Computed values

Compound & Case & Functional & Remark & Result \\
\hline
aqueous cleavage of the Si-Si bond of SiH2-SiH2 in the ring SiH2(SiH2)3 (a cluster model of amorphous silicon) by F⁻ & 3 additional explicit water molecules, 1 M etchant, associative mechanism & r2SCAN-D4/SMD//B3LYP-D4 & this method missed its lab check & Gibbs energy of the fourth transition state relative to the separated reactants (H transfer, 25 °C) 42.9 kJ/mol; Gibbs energy of the product complex relative to the separated reactants (25 °C) -68.8 kJ/mol \\
aqueous cleavage of the Si-O bond of SiF3-OSi(CH3)3 (a cluster model of a silylated oxide or low-k film) by acid hydrolysis with H3O⁺ & 3 additional explicit water molecules, 1 M etchant, associative mechanism & ωB97M-V/SMD//B3LYP-D4 & this method missed its lab check; the vibrations don't confirm a saddle & Gibbs energy of the fourth transition state relative to the separated reactants (Si-O breaks, 25 °C) 72.9 kJ/mol \\
HF$_{2}$⁻-induced splitting of Si(GeH$_{3}$)F$_{2}$-GeH$_{3}$ (SiGe model cluster) at its Si–Ge bond under aqueous conditions & 3 additional explicit water molecules, 1 M etchant, associative mechanism & ωB97M-V/SMD//B3LYP-D4 & this method missed its lab check & Gibbs energy of the fourth transition state relative to the separated reactants (H transfer, 25 °C) 2.6 kJ/mol; Gibbs energy of the product complex relative to the separated reactants (25 °C) -125.8 kJ/mol \\
Si–N bond rupture upon H$_{3}$PO$_{4}$ attack on the silicon nitride model compound Si(NH$_{2}$)$_{2}$F-NHSiH$_{3}$ in aqueous media & 2 additional explicit water molecules, 1 M etchant, associative mechanism & PBE0-D3(BJ)/SMD//B3LYP-D4 & this method missed its lab check; in ωB97M-V/SMD it lies below a neighboring minimum, so is no barrier from that side & Gibbs energy of the fourth transition state relative to the separated reactants (H transfer, 25 °C) -67.2 kJ/mol; Gibbs energy of the fifth transition state relative to the separated reactants (H transfer, 25 °C) -69.1 kJ/mol \\
reaction in water in which HO$_{2}$⁻ retains its O–O bond while cleaving the Ta–O bond of a TaO(OH)$_{2}$-OTaO(OH)$_{2}$ cluster used to model Ta$_{2}$O$_{5}$ & 3 added explicit waters, c(etchant) = 1 mol/L, via initial addition of the new group to the metal & LC-ωPBE-D3(BJ)/SMD//B3LYP-D4 & this method missed its lab check; no saddle was found, so a constrained structure stands in for it; in ωB97M-V/SMD it lies below a neighboring minimum, so is no barrier from that side; includes the metal's uptake of water; the metal may hold too few waters; forms with a further bridge, which can be much lower, were left out & Gibbs energy of the fourth transition state relative to the separated reactants (Ta-O breaks, 25 °C) -89.0 kJ/mol \\
H$_{3}$O⁺-assisted cleavage of the Si–N bond of Si(NH$_{2}$)$_{2}$(OH)-NHSiH$_{3}$ (a Si3N4 model cluster) by HF in water & 3 extra explicit H2O, [preassociated etchant] = 1 M, associative mechanism & PBE0-D3(BJ)/SMD//B3LYP-D4 & this method missed its lab check & Gibbs energy of the fourth transition state relative to the separated reactants (3 H transfers, 25 °C) -74.9 kJ/mol; Gibbs energy of the fourth intermediate relative to the separated reactants (adduct, 25 °C) -126.3 kJ/mol; Gibbs energy of the fifth transition state relative to the separated reactants (Si-N breaks, 25 °C) -99.9 kJ/mol; Gibbs energy of the product complex relative to the separated reactants (25 °C) -139.4 kJ/mol \\
aqueous cleavage of the B-O bond of B(OH)2-OSi(OH)3 (a cluster model of borosilicate glass) by HF with acetic acid & 3 extra explicit H2O, [preassociated etchant] = 1 M, associative mechanism & ωB97M-V/C-PCM//B3LYP-D4 & this method missed its lab check & Gibbs energy of the fourth transition state relative to the separated reactants (B-O breaks, 25 °C) 34.1 kJ/mol; Gibbs energy of the product complex relative to the separated reactants (25 °C) 18.7 kJ/mol \\
aqueous Si–N bond hydrolysis in the silicon nitride model cluster Si(NH$_{2}$)$_{3}$-NH$_{2}$ with assistance from H$_{2}$PO$_{4}$⁻ & 3 additional explicit water molecules, 1 M etchant, associative mechanism & PBE0-D3(BJ)/SMD//B3LYP-D4 & this method missed its lab check; in ωB97M-V/SMD it lies below a neighboring minimum, so is no barrier from that side & Gibbs energy of the fourth transition state relative to the separated reactants (H transfer, 25 °C) 0.4 kJ/mol; Gibbs energy of the fifth transition state relative to the separated reactants (2 H transfers, 25 °C) -15.9 kJ/mol \\
aqueous-phase acidic hydrolysis of the silicon–nitrogen bond by H$_{3}$O⁺ in silicon nitride modeled as the SiF$_{3}$-N(SiH$_{3}$)$_{2}$ cluster & 3 additional explicit water molecules, 1 M etchant, associative mechanism & PBE0-D3(BJ)/SMD//B3LYP-D4 & this method missed its lab check & Gibbs energy of the fourth transition state relative to the separated reactants (Si-N breaks, 25 °C) 39.9 kJ/mol; Gibbs energy of the product complex relative to the separated reactants (25 °C) 4.2 kJ/mol \\
the aqueous oxidation of the Ga-As bond of GaCl2(H2O)-AsH2 (a cluster model of GaAs) by Br2 & 3 further explicit waters, etchant at 1 mol/L, multistep oxidation & ωB97M-V/SMD//B3LYP-D4 & this method missed its lab check; includes the metal's uptake of water; the metal may hold too few waters & Gibbs energy of the fourth transition state relative to the separated reactants (Ga-Br forms and As-Br breaks, 25 °C) -112.3 kJ/mol; Gibbs energy of the fourth intermediate relative to the separated reactants (with the bond whole and a new group other than water on the metal after the oxidant has split, 25 °C) -119.9 kJ/mol; Gibbs energy of the fifth intermediate relative to the separated reactants (with the bond whole and a new group other than water on the metal after the oxidant has split, 25 °C) -144.1 kJ/mol; Gibbs energy of the sixth transition state relative to the separated reactants (As-Br forms and H transfer, 25 °C) -119.0 kJ/mol; Gibbs energy of the sixth intermediate relative to the separated reactants (with the bond whole and a new group other than water on the metal after the oxidant has split, 25 °C) -147.7 kJ/mol; Gibbs energy of the seventh transition state relative to the separated reactants (Ga-As breaks, 25 °C) -130.5 kJ/mol \\
the aqueous cleavage of the Si-O bond of SiF2-O in the ring SiF2O(SiH2O)3 (a cluster model of SiO2) by HF2⁻ & 3 further explicit waters, etchant at 1 mol/L, associative path & PBE0-D3(BJ)/SMD//B3LYP-D4 & this method missed its lab check & Gibbs energy of the fourth transition state relative to the separated reactants (Si-O breaks, 25 °C) 14.5 kJ/mol; Gibbs energy of the product complex relative to the separated reactants (25 °C) -7.6 kJ/mol \\
cleavage of the Si-N bond in SiF$_{3}$-NHSiH$_{3}$ (Si3N4 cluster model) by aqueous HF in the presence of H$_{3}$PO$_{4}$ & 3 extra explicit H2O, [preassociated etchant] = 1 M, associative mechanism & ωB97M-V/C-PCM//B3LYP-D4 & this method missed its lab check; no saddle was found, so a constrained structure stands in for it & Gibbs energy of the fourth transition state relative to the separated reactants (Si-N breaks, 25 °C) 2.7 kJ/mol \\
Si-C hydrolysis step in acidic wet etching of low-k OSG (modeled by the SiF$_{3}$-CH$_{3}$ cluster) with aqueous H$_{3}$O⁺ & 3 additional explicit water molecules, 1 M etchant, associative mechanism & PBE0-D3(BJ)/SMD//B3LYP-D4 & this method missed its lab check; probably too high, as the hydronium must stay beside the bond & Gibbs energy of the fourth transition state relative to the separated reactants (Si-O forms, Si-C breaks and 3 H transfers, 25 °C) 178.3 kJ/mol; Gibbs energy of the product complex relative to the separated reactants (25 °C) -26.6 kJ/mol \\
aqueous Si–N bond hydrolysis in the silicon nitride model cluster Si(NH$_{2}$)$_{3}$-N(SiH$_{3}$)$_{2}$ with assistance from H$_{2}$PO$_{4}$⁻ & 3 additional explicit water molecules, 1 M etchant, associative mechanism & LC-ωPBE-D3(BJ)/SMD//B3LYP-D4 & this method missed its lab check & Gibbs energy of the fourth transition state relative to the separated reactants (Si-N breaks, 25 °C) 18.3 kJ/mol; Gibbs energy of the product complex relative to the separated reactants (25 °C) -73.4 kJ/mol \\
hydrolysis of the Si–Sn bond in the SiGeSn cluster model SiF$_{3}$-SnH$_{3}$ by H2O in aqueous solution & associative route in pure H₂O, 3 explicit waters in addition to the reactants & ωB97M-V/C-PCM//B3LYP-D4 & this method missed its lab check & Gibbs energy of the fourth transition state relative to the separated reactants (H transfer, 25 °C) 36.1 kJ/mol; Gibbs energy of the product complex relative to the separated reactants (25 °C) -59.7 kJ/mol \\
OH⁻-induced splitting of SiF$_{3}$-OSiH$_{3}$ (SiO$_{2}$ model cluster) at its Si–O bond under aqueous conditions & 3 additional explicit water molecules, 1 M etchant, associative mechanism & ωB97M-V/SMD//B3LYP-D4 & this method missed its lab check & Gibbs energy of the fourth transition state relative to the separated reactants (Si-O breaks, 25 °C) -31.5 kJ/mol; Gibbs energy of the product complex relative to the separated reactants (25 °C) -68.2 kJ/mol \\
neutral hydrolysis of the Si-N bond in the silicon oxynitride cluster model Si(OSiH$_{3}$)$_{3}$-NHSiH$_{3}$ in water & associative route in pure H₂O, 3 explicit waters in addition to the reactants & ωB97M-V/SMD//B3LYP-D4 & this method missed its lab check & Gibbs energy of the fourth transition state relative to the separated reactants (Si-N breaks, 25 °C) 24.5 kJ/mol; Gibbs energy of the product complex relative to the separated reactants (25 °C) -4.5 kJ/mol \\
aqueous Si-N scission of SiF$_{3}$-NHSiH$_{3}$ (SiN cluster model) by 2 HF & 3 extra explicit H2O, [preassociated etchant] = 1 M, associative mechanism & DLPNO-CCSD(T)/CBS//B3LYP-D4 plus ωB97M-V/SMD solvation & this method missed its lab check; no saddle was found, so a constrained structure stands in for it & Gibbs energy of the fourth transition state relative to the separated reactants (Si-N breaks, 25 °C) -19.2 kJ/mol \\
HF$_{2}$⁻-induced splitting of SiF$_{3}$-SnH$_{3}$ (SiGeSn model cluster) at its Si–Sn bond under aqueous conditions & 3 additional explicit water molecules, 1 M etchant, associative mechanism & PBE0-D3(BJ)/SMD//B3LYP-D4 & this method missed its lab check & Gibbs energy of the fourth transition state relative to the separated reactants (H transfer, 25 °C) -17.6 kJ/mol; Gibbs energy of the product complex relative to the separated reactants (25 °C) -109.0 kJ/mol \\
the aqueous cleavage of the Si-O bond of SiF3-OSiH3 (a cluster model of SiO2) by H2F3⁻ & 3 further explicit waters, etchant at 1 mol/L, associative path & ωB97M-V/C-PCM//B3LYP-D4 & this method missed its lab check & Gibbs energy of the fourth transition state relative to the separated reactants (Si-O breaks, 25 °C) -7.9 kJ/mol; Gibbs energy of the product complex relative to the separated reactants (25 °C) -26.4 kJ/mol \\
hydrolysis of the Si–N bond in the silicon nitride cluster model Si(NH$_{2}$)(OH)$_{2}$-NH$_{2}$ by water in aqueous solution & associative route in pure H₂O, 3 explicit waters in addition to the reactants & ωB97M-V/SMD//B3LYP-D4 & this method missed its lab check & Gibbs energy of the fourth transition state relative to the separated reactants (Si-N breaks, 25 °C) -0.3 kJ/mol; Gibbs energy of the product complex relative to the separated reactants (25 °C) -37.9 kJ/mol \\
the aqueous cleavage of the Si-N bond of Si(NHSiH3)2(NH2)-NH2 (a cluster model of silicon nitride) by water (helped by H2PO4⁻) & 3 further explicit waters, etchant at 1 mol/L, associative path & ωB97M-V/SMD//B3LYP-D4 & this method missed its lab check; in ωB97M-V/SMD it lies below a neighboring minimum, so is no barrier from that side & Gibbs energy of the fourth transition state relative to the separated reactants (H transfer, 25 °C) -7.1 kJ/mol \\
the aqueous cleavage of the Si-N bond of Si(OH)3-NHSi(CH3)3 (a cluster model of SiCN) by F⁻ & 3 further explicit waters, etchant at 1 mol/L, associative path & ωB97M-V/SMD//B3LYP-D4 & this method missed its lab check & Gibbs energy of the fourth transition state relative to the separated reactants (Si-N breaks, 25 °C) 41.4 kJ/mol; Gibbs energy of the product complex relative to the separated reactants (25 °C) 1.5 kJ/mol \\
aqueous-phase acidic hydrolysis of the silicon–nitrogen bond by H$_{3}$O⁺ in silicon nitride modeled as the Si(NHSiH$_{3}$)(OH)$_{2}$-NHSiH$_{3}$ cluster & 3 additional explicit water molecules, 1 M etchant, associative mechanism & r2SCAN-D4/SMD//B3LYP-D4 & this method missed its lab check; no saddle was found, so a constrained structure stands in for it & Gibbs energy of the fourth transition state relative to the separated reactants (Si-N breaks, 25 °C) 9.4 kJ/mol \\
the aqueous cleavage of the Si-N bond of Si(NH2)3-NHSiH3 (a cluster model of silicon nitride) by H2SO4 & 3 further explicit waters, etchant at 1 mol/L, its parts already together, associative path & ωB97M-V/SMD//B3LYP-D4 & this method missed its lab check & Gibbs energy of the fourth transition state relative to the separated reactants (Si-O forms, 25 °C) -72.5 kJ/mol; Gibbs energy of the fourth intermediate relative to the separated reactants (adduct, 25 °C) -129.5 kJ/mol; Gibbs energy of the fifth intermediate relative to the separated reactants (adduct, 25 °C) -74.4 kJ/mol; Gibbs energy of the sixth intermediate relative to the separated reactants (adduct, 25 °C) -91.7 kJ/mol; Gibbs energy of the seventh transition state relative to the separated reactants (Si-N breaks, 25 °C) -74.5 kJ/mol; Gibbs energy of the product complex relative to the separated reactants (25 °C) -119.4 kJ/mol \\
aqueous Si-N scission of Si(OH)$_{3}$-N(SiH$_{3}$)$_{2}$ (SiN cluster model) by 2 HF & 3 extra explicit H2O, [preassociated etchant] = 1 M, associative mechanism & ωB97M-V/SMD//B3LYP-D4 & this method missed its lab check & Gibbs energy of the fourth transition state relative to the separated reactants (Si-N breaks and 2 H transfers, 25 °C) 47.8 kJ/mol; Gibbs energy of the product complex relative to the separated reactants (25 °C) -15.8 kJ/mol \\
the aqueous cleavage of the Si-N bond of Si(NH2)2F-NHSiH3 (a cluster model of silicon nitride) by HF with H3PO4 & 3 further explicit waters, etchant at 1 mol/L, its parts already together, associative path & ωB97M-V/SMD//B3LYP-D4 & this method missed its lab check & Gibbs energy of the fourth transition state relative to the separated reactants (2 H transfers, 25 °C) -72.2 kJ/mol; Gibbs energy of the fourth intermediate relative to the separated reactants (adduct, 25 °C) -118.2 kJ/mol; Gibbs energy of the fifth transition state relative to the separated reactants (Si-N breaks, 25 °C) -80.1 kJ/mol; Gibbs energy of the product complex relative to the separated reactants (25 °C) -97.9 kJ/mol \\
Si(CH$_{3}$)(NH$_{2}$)$_{2}$–NHSiH$_{3}$ + H$_{3}$O⁺(aq) (Si–N acid hydrolysis, SiCN cluster model) & 3 additional explicit water molecules, 1 M etchant, associative mechanism & PBE0-D3(BJ)/SMD//B3LYP-D4 & this method missed its lab check & Gibbs energy of the fourth transition state relative to the separated reactants (Si-N breaks, 25 °C) -35.9 kJ/mol; Gibbs energy of the product complex relative to the separated reactants (25 °C) -101.1 kJ/mol \\
the aqueous cleavage of the Si-N bond of Si(NH2)2(OH)-NHSiH3 (a cluster model of silicon nitride) by two HF & 3 further explicit waters, etchant at 1 mol/L, its parts already together, associative path & LC-ωPBE-D3(BJ)/SMD//B3LYP-D4 & this method missed its lab check; in ωB97M-V/SMD it lies below a neighboring minimum, so is no barrier from that side & Gibbs energy of the fourth transition state relative to the separated reactants (H transfer, 25 °C) -70.0 kJ/mol \\
wet-etch step in which aqueous HF$_{2}$⁻ and NH$_{4}$⁺ together break the Si-O bond of the SiO$_{2}$ model SiF$_{3}$-OSi(OH)$_{3}$ & 3 extra explicit H2O, [preassociated etchant] = 1 M, associative mechanism & ωB97M-V/C-PCM//B3LYP-D4 & this method missed its lab check & Gibbs energy of the fourth transition state relative to the separated reactants (Si-O breaks, 25 °C) -21.3 kJ/mol; Gibbs energy of the product complex relative to the separated reactants (25 °C) -23.9 kJ/mol \\
H$_{2}$F$_{3}$⁻-induced splitting of Si(OSiH$_{3}$)F$_{2}$-OSiH$_{3}$ (SiO$_{2}$ model cluster) at its Si–O bond under aqueous conditions & 3 additional explicit water molecules, 1 M etchant, associative mechanism & ωB97M-V/C-PCM//B3LYP-D4 & this method missed its lab check & Gibbs energy of the fourth transition state relative to the separated reactants (Si-O breaks, 25 °C) 18.4 kJ/mol; Gibbs energy of the product complex relative to the separated reactants (25 °C) 1.9 kJ/mol \\
aqueous cleavage of the Si-O bond of Si(OH)3-OSiH3 (a cluster model of SiO2) by water (helped by acetic acid) & 3 additional explicit water molecules, 1 M etchant, associative mechanism & LC-ωPBE-D3(BJ)/SMD//B3LYP-D4 & this method missed its lab check & Gibbs energy of the fourth transition state relative to the separated reactants (Si-O breaks, 25 °C) 77.9 kJ/mol; Gibbs energy of the product complex relative to the separated reactants (25 °C) 28.7 kJ/mol \\